reaction HfCpNCl* → HfCpN* + Cl* on Hf/N-terminated HfN(100) by harmonic transition-state theory on r²SCAN+rVV10//rev-vdW-DF2 (remark: the same calculation in rev-vdW-DF2 missed its lab check on barriers) -> log10(k_f/s⁻¹) at 200 °C 5.4, log10(k_f/s⁻¹) at 300 °C 6.7, log10(k_f/s⁻¹) at 400 °C 7.6, log10 of the reverse rate constant in s⁻¹ at 300 °C, per site at unit coverages 8.3